Simulation summary

| crystal | space group | case | method | remark | result |
|---|---|---|---|---|---|
| Ta(HCl)NCl adsorbed on N-terminated ε-TaN(10-11) | - | - | rev-vdW-DF2 | some starts fell apart, so it may be short-lived | q_Bader(ads) -0.24 e; work function shift on adsorption at 1 adsorbate per 1.12 nm² -0.88 eV; maximum harmonic vibrational wavenumber of the adsorbate 2590 1/cm |
| zinc-blende Si0.5Ge0.5 | No. 216 | point defect Se_Si, ordered alloy, total magnetic moment 1 μB for q = +1 and 0 μB for q = 0 | HSE06 + one-dimensional multiphonon theory | from an extrapolated curve; other routes probably dominate; such values missed their lab check badly, and real capture can be far faster | σn (direct multiphonon, 300 K, q = +1) 5.7e-19 cm²; σn (direct multiphonon, 150 K, q = +1) 1e-19 cm²; σn (direct multiphonon, 450 K, q = +1) 2.7e-18 cm²; direct multiphonon electron capture coefficient at 300 K for the defect in charge state +1 1.2e-11 cm³/s; apparent activation energy for thermally activated electron capture, from σn(T) near 300 K, capture at charge +1 0.09 eV |
| gaseous EtCpH | - | name: 1-ethylcyclopentadiene | PBE0-D3(BJ)//ωB97X-D3(BJ) | - | vertical IP 7.92 eV; first adiabatic ionization energy 7.67 eV |
| ligand exchange [Ni(H2O)6]²⁺ + C2H2O2S²⁻ ⇄ [Ni(C2H2O2S)(H2O)4]⁰ + 2 H2O in aqueous medium | - | ligand, in any protonation state: thioglycolate | ωB97M-V/C-PCM//B3LYP-D4 with no outer waters | the same calculation in ωB97M-V/SMD missed its lab check | log stability constant (log₁₀ K) at 25 °C 25.1 |
| a-TiO2 with an OH site density of 4.1 sites/nm² | - | reaction O-H* + Ru(tmm)(CO)3 → O-Ru(CO)3(tmm·H)* (Ru(tmm)(CO)3 = tricarbonyl(trimethylenemethane)ruthenium) at a full inhibitor layer of pyridine (bound by pyridine + H* → C5H6N*; 1.4 per nm²), less one molecule per cell,, 1.46 nm² surface unit cell | rev-vdW-DF2//r²SCAN+rVV10 | not checked against measurements; one patch of a glass that a learned potential made | transition-state energy referenced to the reactants at infinite separation 0.33 eV; activation energy from the adsorbed state 0.89 eV; transition-state energy difference between the inhibited and uninhibited surfaces (inhibited − uninhibited, each at its best site) -0.02 eV; E(adsorbed products) − E(separated reactants) -0.78 eV |
| Ru(CO)4(a) → Ru(CO)3(a) + CO(a) on hydrogen-precovered ruthenium (0001) at 3.9 H nm⁻² | - | 1.02 nm² surface supercell | harmonic transition-state theory on RPBE//rev-vdW-DF2 | the search may have missed a lower arrangement of the layer; an earlier saddle may be higher; may be too fast, as any rise to the separated fragments isn't counted | log10 of the reactive uptake coefficient at 300 °C, excluding site blocking by the layer 0.0 |
| amorphous InGaZnO4 with a low mass density of 5.53 g cm⁻³ | - | O atom (bonded to 1 In and 2 Ga; 3.78 Å from the defect) at interstitial H (charge -1; as a hydroxyl; nearest metals In at 2.5 Å, In at 2.7 Å, Zn at 2.7 Å, In at 2.7 Å and In at 2.9 Å) | r2SCAN | not checked against measurements; a learned potential made the glass; metals trap two of the electrons, and in HSE06 such forms are almost never as stable as charge +1; includes a lasting rearrangement of the glass; without the cell's charged background, about 0.2 eV higher per unit of positive charge; with the core hole its sign may differ | O 1s binding energy shift in the initial-state approximation, relative to the O mean in the pristine film 0.14 eV; initial-state O 1s core-level binding energy shift relative to the same atom in the defect-free structure -0.34 eV |
| amorphous Si3N4 with 4.3 NH2 and 4.3 NH per nm², carrying the product of N-H* + Ru(EtCp)2 → N-Ru(EtCp)* + EtCpH | - | reaction Ru(EtCp)* + H2 → RuH* + EtCpH, 1.16 nm² cell | ωB97M-V//r²SCAN+rVV10 | not checked against measurements; a structure isn't fully relaxed; its edge-sharing tetrahedra may be unusually reactive; one patch of a glass that a learned potential made; the precursor's own reaction is doubtful; the slab has a lower form | E(adsorbed products) − E(separated reactants) 0.82 eV; ΔE_des (gaseous product) 2.33 eV |
| the aqueous cleavage of the Si-N bond of Si(OSiH3)2(NH2)-NHSiH3 (a cluster model of silicon oxynitride) by water | - | 3 further explicit waters, in pure water, associative path | LC-ωPBE-D3(BJ)/SMD//B3LYP-D4 | this method missed its lab check; in ωB97M-V/SMD it lies below a neighboring minimum, so is no barrier from that side | free energy at 25 °C of the third activated complex (cleavage of the Si-N bond) with the separated reactants taken as zero 14.4 kJ mol⁻¹ |
| fully strained (unrelaxed in-plane) epitaxial Pt layer on Ag(111) | - | - | rev-vdW-DF2 | the same calculation in r2SCAN+rVV10 missed its lab check on wetting; the program warned about an electronic state | first-layer binding energy per atom with respect to isolated gas-phase atoms (positive if bound) 5.61 eV |
| monoclinic HfO2 (space group P21/c) in which aluminum substitutes for 6.25% of the cations, filling one by one consecutive cation layers normal to b of the polar phase, and 1.56% of the oxygen sites are left empty to compensate | - | Hf30Al2O63 cell at its equilibrium lattice parameters | LDA | - | orientationally averaged static dielectric constant, clamped cell 17.4; ε_min^S (static, smallest principal value) 15.3; intermediate principal component of the static permittivity tensor (clamped) 17.8; largest principal static relative permittivity ε^S 19.3 |
| ZnO | - | H_i–v_O, charge state +1 | r2SCAN | such values missed their lab check, which had only other elements; the H fills the vacancy | average change in zinc 2p binding energy from its perfect-crystal value for 3 atoms 1.9 Å from the defect center (initial-state approximation) 1.31 eV; initial-state Zn 2p core-level shift ΔEB with respect to the perfect crystal for the atom at 2.4 Å from the defect centre 1.35 eV; initial-state Zn 2p core-level shift ΔEB with respect to the perfect crystal for the atom at 3.2 Å from the defect centre 0.38 eV |
| Mo | No. 229 | point defect F_i, F2 partial pressure of 1 bar, provided no compound precipitates | PBEsol on rescaled r²SCAN geometries | not checked against measurements | log₁₀ solubility of F (F/host atomic ratio) at 100 °C -27.1; log₁₀ solubility of F (F/host atomic ratio) at 400 °C -16.7; log₁₀ solubility of F (F/host atomic ratio) at 800 °C -11.9 |
| polar orthorhombic (Pca21) ZrO2 with Ga on 3.12% of the cation sites and F on 1.56% of the anion sites | - | stress-free, one quasi-random Zr31GaO63F cell, uniform polarization reversal with the polar and spacer layers swapping roles | r²SCAN+rVV10 | not checked against measurements | E_reversed − E_initial (dopants fixed in place) 15.4 meV per formula unit; ½ΔP on switching, c-axis component 50.1 μC cm⁻² |
| HF attack on a Ge(GeH3)2(OH)-SiH3 cluster representing SiGe with Ge–Si bond rupture in aqueous medium | - | with 3 extra water molecules treated explicitly, 1 mol L⁻¹ etchant, direct pathway involving no adduct | ωB97M-V/C-PCM//B3LYP-D4 | this method missed its lab check | ΔG(separated reactants → reactant complex) at 25 °C 25.7 kJ mol⁻¹; Gibbs free energy of the transition state (Ge–F formation, Ge–Si cleavage, 2 H transfers) relative to the separated reactants at 25 °C 165.8 kJ mol⁻¹; ΔGPC relative to isolated reactants (T = 25 °C) -0.5 kJ mol⁻¹ |
| Nb | Im-3m | free-standing 1.16 nm thick (100) film, 7 atomic layers, 300 K, current along [001] | r2SCAN | not checked against measurements | ballistic conductance per unit width for a Fermi level shift of -0.2 eV 18.8 G₀/nm; ballistic conductance per unit width for a Fermi level shift of -0.1 eV 19.2 G₀/nm; ballistic conductance per unit width for a Fermi level shift of +0.1 eV 14.8 G₀/nm; ballistic conductance per unit width for a Fermi level shift of +0.2 eV 14.0 G₀/nm |
| 4H-SiC(0001), with one H on each top Si atom, after adsorbing 2.0 HF per nm² | - | surface unit cell of 0.98 nm² | rev-vdW-DF2//r²SCAN+rVV10 | a rebuilt layer, which a real surface needn't reach; on the hexagonally stacked one of this polytype's two terraces; r2SCAN+rVV10 missed its lab check on level shifts | ΔV_vac relative to the unmodified surface, referenced to the bulk-like potential in the slab interior 0.21 eV |
| CHCHCC adsorbed on Cu(111) | - | - | r²SCAN+rVV10//rev-vdW-DF2 | the same calculation in rev-vdW-DF2 missed its lab check | formation energy ΔEf with respect to gaseous CH4 and H2 7.05 eV |
| a-In–Ga–Zn–O with cation ratio In:Ga:Zn = 1:3:6 | - | O atom (neighbours Ga at 1.86 Å (which has 4 O), Ga at 1.98 Å (4 O), Zn at 2.06 Å (4 O), Zn at 2.08 Å (4 O); 3.01 Å from the defect) at an O vacancy (charge 0; the missing O was bonded to 2 Ga and 1 Zn; nearest metals Ga at 1.3 Å, Ga at 1.7 Å, Zn at 2.3 Å, Ga at 3.1 Å and Zn at 3.1 Å), broadened by 1 eV, energy scale aligned to the experimental peak of ZnO | LAK with a full core hole on r²SCAN geometries | not checked against measurements; a learned potential made the glass | X-ray absorption cross-section σ at O K-edge peak 1 of 2 1.40 Mb; X-ray absorption cross-section σ at the 2nd of 2 O K-edge peaks 0.96 Mb |
| surface-bound CHCHCHCHC on silicon-terminated tetragonal MoSi2(112) | - | - | optB88-vdW//rev-vdW-DF2 | the same calculation in rev-vdW-DF2 missed its lab check; the surface itself rearranges | formation energy ΔEf with respect to gaseous CH4 and H2 5.04 eV |
| a-In–Ga–Zn–O with cation ratio In:Ga:Zn = 2:2:1 | - | mean spectrum of 8 random O atoms, defect-free quenched configuration #2, spectral broadening 1 eV, measured ZnO peak used as the energy calibration standard | LAK with a full core hole on r²SCAN geometries | such values missed their lab check; a learned potential made the glass | X-ray absorption onset E_onset at the O K edge (0.25 Mb criterion) 531.70 eV; O K-edge XAS centroid (528–548 eV) 538.32 eV; photon energy of the 1st of 2 absorption maxima at the oxygen K edge 533.9 eV; O K-edge NEXAFS peak energy (2nd peak out of 2) 535.7 eV |
| CH3CH2CH2CH on Si-terminated CoSi2(111) | - | - | rev-vdW-DF2 | - | shortest interfacial C–Si bond, adsorbate C to surface Si 1.85 Å; shortest interfacial C–Co bond, adsorbate C to surface Co 2.12 Å; maximum C-C bond length within the adsorbate 1.53 Å |
| amorphous In-Zn oxide (In:Zn = 1:3) | - | 12 O atoms (those within 4 Å of the defect) at interstitial H (charge -1; as H on metal; nearest metals Zn at 1.7 Å, Zn at 1.7 Å, In at 2.6 Å, Zn at 2.8 Å and Zn at 3.0 Å) | r2SCAN | not checked against measurements; a learned potential made the glass; usually not the lowest form at this charge; includes a lasting rearrangement of the glass; without the cell's charged background, about 0.2 eV higher per unit of positive charge | mean O 1s ΔBE (initial state, same atoms, defective minus defect-free) -0.06 eV |
| layered hexagonal Al0.67Sc0.33N doped with 2.08 cat% In, held flat | - | zero pressure, one Al31Sc16InN48 SQS | r²SCAN+rVV10 | not checked against measurements | unit-cell edge length a 3.439 Å; unit-cell dimension along the c axis 4.293 Å |